Simulation summary

| Compound | Space group | Functional | Mean atomic volume [Å³/atom] |
|---|---|---|---|
| CdGa4As4S | R3m | r2SCANh | 23.1 |